First-principles data

compound & symmetry & system & experiment & functional & result \\
\hline
Pb₃O₄ & P4₂/mbc, tetragonal & Mo_Pb (3-fold site), sublattice concentration 1/12 & undoped Pb3O4 (red lead, P42/mbc): band gap = 2.25 eV & DD-r2SCANH & computed widest band gap in the vicinity of the Fermi level 2.430 eV; computed gap between the highest occupied and lowest unoccupied levels 2.430 eV \\
(110) Lu₂Zr₂O₇ surface & C2/m, monoclinic & thickness t = 10.9 Å & - & DFT (LDA) & electron affinity χ 3.52 eV \\